Simulation summary

We ran PBEsol energies in the five-frequency model on Sb in the Cu matrix at +1 GPa and a temperature of 250 °C (remark: positive pressure is hydrostatic tension) and found that its activation energy of the solute's diffusion is 1.67 eV.
When Tl in the Cu matrix at +1.4 GPa and a temperature of 425 °C is calculated with PBEsol energies in the five-frequency model (remark: positive pressure is hydrostatic tension), the activation energy of the solute's diffusion is 1.71 eV.
When Al in Cu at 600 °C is calculated with PBEsol energies in the five-frequency model, the activation energy of the solute's diffusion is 2.07 eV.